With r²SCAN+rVV10, we obtain for the band of the Si-H stretch of SiH2 bonded to two Si (4 modes per cell) at the reacting site before the step H* + H* → H2(g) (with one atom from each of two neighbouring top atoms that aren't dimerised (SiH-H and SiH-H); each site atom also has an outer H) on Si(001)(2×1)-H (computational cell 2.4 nm² in area) a mean length of the stretching bonds of 1.490 Å and a Cartesian force constant between the bond's two atoms (along the bond) of 16.1 eV/Å².
Calculations on the reaction Al(EtCp)(CH3)* → Al(CH3)* + (EtCp)* on Al/Ni-terminated NiAl(110) with optB88-vdW//rev-vdW-DF2 (remark: the same calculation in rev-vdW-DF2 missed its lab check) yield an activation barrier from the adsorbed reactant of 0.44 eV.
Calculations on an O atom (bonded to 4 In at 2.05 to 2.25 Å) in amorphous InGaZnO4 with a low mass density of 5.53 g cm⁻³ (quenched sample no. 5, free of defects) with LAK on r²SCAN geometries (remark: such values missed their lab check; a learned potential made the glass) yield a quadrupole coupling C_Q of ¹⁷O of -1.37 MHz.
With r²SCAN+rVV10, we obtain for orthorhombic antipolar HfO2 (space group No. 61, Pbca) containing uncompensated oxygen vacancies on 3.12% of the O sublattice (lattice-matched to the (001) plane of the polar phase at 0% biaxial strain, in its own lowest-energy orientation, Hf32O62 supercell) (remark: not checked against measurements) an energy relative to the polar Pca21 film of -19.5 meV per formula unit.
Calculations on a phosphorus-for-hafnium substitution (P_Hf) in monoclinic HfO2 in P21/c (charge state -1, P relaxed off-center) with GGA-PBEsol yield a distance from P to O (the 4th nearest O among the neighbors of P and of its starting site) of 2.67 Å, a stretching force constant between P and O (the 4th nearest O among the neighbors of P and of its starting site) of -0.5 eV/Å², a distance from P to O (the 5th nearest O among the neighbors of P and of its starting site) of 2.70 Å, a stretching force constant between P and O (the 5th nearest O among the neighbors of P and of its starting site) of -0.4 eV/Å², a distance from P to O (the 6th nearest O among the neighbors of P and of its starting site) of 2.71 Å and a stretching force constant between P and O (the 6th nearest O among the neighbors of P and of its starting site) of -0.7 eV/Å².
With HSE06 ΔSCF on r²SCAN+rVV10 geometries, we obtain for an O atom (in C4H13N2OZr; bonded to H and Zr, and to Zr of the surface) of the adsorbed product of the step O-Zr(NMe2)3* + H2O → O-Zr(NMe2)2(OH)* + HNMe2 (earlier: Zr(NMe2)4 binds at O-H and loses NMe2 as HNMe2) on hydroxylated monoclinic ZrO2(-111), with 4.5 bridging OH per nm² (coverage 0.75 per nm²) (remark: not checked against measurements; the product may have lower forms) a core-level O 1s binding-energy shift (relative to O bonded to 2 H in gaseous H2O) of -3.18 eV.
Calculations on a surface C atom (bonded to 3 H, and to Cl of the adsorbate; 1.5 Å above the adsorbate-free surface's top heavy atom) beside reacted Cl2 (split into CH3Cl (with CH3 from the slab, with no bond to the surface) and Cl (on Si)) on α-cristobalite SiO2(101) with 4.9 Si-CH3 per nm² (coverage 0.61 per nm²) with r²SCAN ΔSCF on r²SCAN+rVV10 geometries (remark: its lab check passed, but had no case like this; other products may be lower) yield a core-level C 1s binding energy (from the vacuum level of the adsorbate-free surface, calibrated to one measured line) of 291.21 eV.
Calculations on the H3PO4-assisted hydrolysis of the Si–N bond of Si(OH)2-NH in the Si(OH)2NH(SiH2NH) ring (a silicon nitride cluster model) in aqueous solution (3 additional explicit H₂O, etchant at 1 mol L⁻¹, associative reaction path) with PBE0-D3(BJ)/SMD//B3LYP-D4 (remark: this method missed its lab check; ωB97M-V's Si-N barriers are far below those from measured etch rates) yield a Gibbs energy barrier at 25 °C (largest rise from the reactants or any minimum reached first) of 15.8 kJ/mol and a log10 of the Eyring rate per bond in s⁻¹ (25 °C, 1 mol/L of etchant) of 10.0.
Calculations on gaseous CrOF4⁺ (doublet, rearranged, cation of: tetrafluorooxochromium) with ωB97X-D3(BJ) yield a Cr-O distance of 1.934 Å and a shortest Cr-F distance of 1.662 Å.
Calculations on an O atom (bonded to C and Si, and to Mo of the surface) of intact adsorbed SiMe3(OMe) on bare Mo(110) (coverage 0.89 per nm²) with r²SCAN ΔSCF on r²SCAN+rVV10 geometries (remark: not checked against measurements) yield a core-level O 1s binding-energy shift (relative to O bonded to C and Si in gaseous SiMe3(OMe), after adding the adsorbate-free surface's work function) of 0.12 eV, an initial-state part of the O 1s shift (relative to O bonded to C and Si in gaseous SiMe3(OMe), after adding the adsorbate-free surface's work function) of 2.68 eV and a final-state (screening) part of the O 1s shift (relative to O bonded to C and Si in gaseous SiMe3(OMe), after adding the adsorbate-free surface's work function) of -2.56 eV.
With r²SCAN + spin-orbit coupling, we obtain for Li3In2 in R-3m (after r2SCAN structural relaxation) a mean Fermi velocity of 10.3 ×10⁵ m/s.
With RPBE on rescaled rev-vdW-DF2 geometries, we obtain for a single Ag dopant replacing a host atom 3.1 Å under the W(100) surface (remark: the same calculation in rev-vdW-DF2 missed its lab check on pure metals) a substitution energy (Ag taken from solid Ag, W returned to solid W) of 2.62 eV and a segregation energy (from the like site 4.6 Å deep, negative if this site is favored) of -0.04 eV.